DFT results

Compound	Symmetry	Functional	Density of states within about 0.2 eV of the Fermi level [states/eV per atom]
Zr2Nb2Ge3	No. 12	DFT-r2SCAN	0.406